Calculated properties

CuAu-ordered GaAlAs<sub>2</sub> (P-4m2), Na<sub>i</sub>, an ordered alloy, in the growth that favours it most, with chemical potentials relative to the elements of -0.63 eV for Na / r2SCAN with HSE06 band edges (remark: a lower state may be missing; not checked against measurements) / formation energy at the VBM for charge state +1: 0.44 eV / formation energy with the Fermi level at midgap: 1.36 eV
Si<sub>2</sub>ON<sub>2</sub> (Cmc2<sub>1</sub>), H<sub>O</sub>, in the growth that favours it most, with chemical potentials relative to the elements of -0.71 eV for H and -4.66 eV for O / r2SCAN with HSE06 band edges (remark: not checked against measurements) / formation energy at the VBM for charge state +1: -0.85 eV / formation energy at the VBM for charge state 0: 3.08 eV / formation energy at the VBM for charge state -1: 6.70 eV / formation energy with the Fermi level at midgap: 2.46 eV
polar orthorhombic ZrO<sub>2</sub>, F<sub>i</sub>, in the growth that favours it most, with chemical potentials relative to the elements of -2.82 eV for F / r2SCAN with HSE06 band edges (remark: a lower state may be missing; the guest may have taken a host atom's site; not checked against measurements) / formation energy at the VBM for charge state +1: 0.45 eV
tungstenite (WS<sub>2</sub>) (P6<sub>3</sub>/mmc), Zn<sub>W</sub>, in the growth that favours it most, with chemical potentials relative to the elements of -1.95 eV for Zn and -2.74 eV for W / r2SCAN+rVV10 with HSE06 band edges (remark: a lower state may be missing; not checked against measurements) / formation energy at the VBM for charge state -1: 4.62 eV / formation energy at the VBM for charge state -2: 5.70 eV / formation energy with the Fermi level at midgap: 3.83 eV
HfZrO4 (P-1), C on O's site, an ordered alloy, on the 2i site with 1 Hf + 2 Zr + 1 O neighbours at a mean 2.20 Å, in the growth that favours it most, with chemical potentials relative to the elements of 0 eV for C and -4.62 eV for O / r2SCAN with HSE06 band edges (remark: an unsure finite-size correction; not checked against measurements) / formation energy at the VBM for charge state +6: -10.63 eV / formation energy at the VBM for charge state +5: -7.99 eV / formation energy at the VBM for charge state +4: -6.52 eV
alpha-Si3N4 (P31c), interstitial Zn, with the pure elements as reservoirs / HSE (remark: a lower state may be missing; the guest may have taken a host atom's site; not checked against measurements) / formation energy at the VBM for charge state -3: 20.15 eV / formation energy at the VBM for charge state -4: 25.80 eV
GeAsSe (Pnna), B on Se's site, in the growth that favours it most, with chemical potentials relative to the elements of -0.23 eV for B and -0.5 eV for Se / r2SCAN+rVV10 with HSE06 band edges (remark: not checked against measurements) / formation energy at the VBM for charge state +1: 2.57 eV / formation energy at the VBM for charge state 0: 2.93 eV / formation energy at the VBM for charge state -1: 4.16 eV / formation energy at the VBM for charge state -2: 6.13 eV / formation energy at the VBM for charge state -3: 8.35 eV / formation energy with the Fermi level at midgap: 2.93 eV
B3 AlP, Mo<sub>Al</sub>, in the growth that favours it most, with chemical potentials relative to the elements of -1.16 eV for Mo and -1.24 eV for Al / r2SCAN with HSE06 band edges (remark: an unsure finite-size correction; not checked against measurements) / formation energy at the VBM for charge state +3: 2.01 eV
cubic AlSb, Cu<sub>i</sub>, with the pure elements as reservoirs / HSE (remark: a lower state may be missing; the guest may have taken a host atom's site; not checked against measurements) / formation energy at the VBM for charge state -1: 2.86 eV
zinc-blende CdS (F-43m), H on S's site, in the growth that favours it most, with chemical potentials relative to the elements of -0.71 eV for H and -1.61 eV for S / r2SCAN with HSE06 band edges (remark: not checked against measurements) / formation energy at the VBM for charge state +1: 0.37 eV / formation energy at the VBM for charge state -1: 4.57 eV / formation energy with the Fermi level at midgap: 1.43 eV
periclase (MgO), Pt<sub>Mg</sub>, with the pure elements as reservoirs / HSE (remark: a hybrid suits this metal reservoir poorly; not checked against measurements) / formation energy at the VBM for charge state -2: 17.59 eV
α-Al<sub>2</sub>O<sub>3</sub> (R-3c), C<sub>i</sub>, in the growth that favours it most, with chemical potentials relative to the elements of 0 eV for C / r2SCAN with HSE06 band edges (remark: a lower state may be missing; not checked against measurements) / formation energy at the VBM for charge state +2: 0.13 eV / formation energy at the VBM for charge state +1: 5.18 eV / formation energy at the VBM for charge state 0: 9.26 eV / formation energy at the VBM for charge state -1: 14.14 eV / formation energy at the VBM for charge state -2: 19.74 eV / formation energy with the Fermi level at midgap: 8.24 eV
Si<sub>2</sub>CN<sub>4</sub> (Aea2), Gd<sub>Si</sub>, with chemical potentials relative to the elements of -4.99 eV for Gd and -2.98 eV for Si / r2SCAN with HSE06 band edges (remark: the host itself is unstable; the chemical potentials are unsure; not converged with the cell's size; an unsure finite-size correction; the guest's 4f shell is frozen; not checked against measurements) / formation energy at the VBM for charge state +3: 3.45 eV
InAl<sub>7</sub>N<sub>8</sub> (Cm), Ca<sub>In</sub>, an ordered alloy, with chemical potentials relative to the elements of -2.43 eV for Ca and 0 eV for In / r2SCAN with HSE06 band edges + a polaron self-interaction correction (remark: not checked against measurements) / formation energy at the VBM for charge state 0: 3.27 eV
HfO2 (P42/nmc), Bi on Hf's site, with chemical potentials relative to the elements of 0 eV for Bi and 0 eV for Hf / r2SCAN with HSE06 band edges (remark: not checked against measurements) / formation energy at the VBM for charge state +1: 6.91 eV / formation energy at the VBM for charge state 0: 9.09 eV / formation energy at the VBM for charge state -1: 11.01 eV / formation energy with the Fermi level at midgap: 7.83 eV
wurtzite GaN (P63mc), interstitial Ta, in the growth that favours it most, with chemical potentials relative to the elements of -1.4 eV for Ta / r2SCAN with HSE06 band edges (remark: a lower state may be missing; an unsure finite-size correction; not checked against measurements) / formation energy at the VBM for charge state +5: 1.16 eV
GaAl7N8 (Cm), S on N's site, an ordered alloy, on the 4b site with 4 Al neighbours at a mean 1.89 Å, in the growth that favours it most, with chemical potentials relative to the elements of -1.55 eV for S and -1.3 eV for N / r2SCAN with HSE06 band edges (remark: a lower state may be missing; not converged with the cell's size; not checked against measurements) / formation energy at the VBM for charge state +1: -0.23 eV / formation energy with the Fermi level at midgap: 2.39 eV
zircon-type HfSiO<sub>4</sub>, Zn<sub>Si</sub>, in the growth that favours it most, with chemical potentials relative to the elements of -2.18 eV for Zn and -7.1 eV for Si / r2SCAN with HSE06 band edges + a polaron self-interaction correction (remark: not checked against measurements) / formation energy at the VBM for charge state -1: 5.91 eV
α-CaF<sub>2</sub>, Hf<sub>Ca</sub>, in the growth that favours it most, with chemical potentials relative to the elements of 0 eV for Hf and -2.35 eV for Ca / r2SCAN with HSE06 band edges (remark: an unsure finite-size correction; not checked against measurements) / formation energy at the VBM for charge state -3: 30.11 eV
WO<sub>3</sub> (P2<sub>1</sub>/c), Nb<sub>W</sub>, in the growth that favours it most, with chemical potentials relative to the elements of -7.38 eV for Nb and -5.96 eV for W / r2SCAN with HSE06 band edges (remark: not checked against measurements) / formation energy at the VBM for charge state +2: -0.30 eV / formation energy at the VBM for charge state -1: 2.64 eV / formation energy with the Fermi level at midgap: 1.09 eV
zinc blende BP (F-43m), Li<sub>i</sub>, in the growth that favours it most, with chemical potentials relative to the elements of -0.83 eV for Li / r2SCAN with HSE06 band edges (remark: a lower state may be missing; not checked against measurements) / formation energy at the VBM for charge state +1: 1.02 eV / formation energy with the Fermi level at midgap: 2.00 eV
rutile SnO<sub>2</sub>, Se<sub>O</sub>, in the growth that favours it most, with chemical potentials relative to the elements of -0.37 eV for Se and -2.54 eV for O / r2SCAN with HSE06 band edges (remark: an unsure finite-size correction; not checked against measurements) / formation energy at the VBM for charge state +6: -3.90 eV / formation energy at the VBM for charge state +5: -3.06 eV / formation energy at the VBM for charge state +4: -2.42 eV / formation energy at the VBM for charge state +3: -0.63 eV
rutile MgF2 (P42/mnm), Cl on F's site, in the growth that favours it most, with chemical potentials relative to the elements of -3.24 eV for Cl and -5.76 eV for F / r2SCAN with HSE06 band edges (remark: an unsure finite-size correction; not checked against measurements) / formation energy at the VBM for charge state +2: -0.90 eV
ZB InP, Se<sub>P</sub>, in the growth that favours it most, with chemical potentials relative to the elements of -1.31 eV for Se and -0.71 eV for P / r2SCAN+rVV10 with HSE06 band edges (remark: not checked against measurements) / formation energy at the VBM for charge state +1: -0.80 eV / formation energy with the Fermi level at midgap: -0.09 eV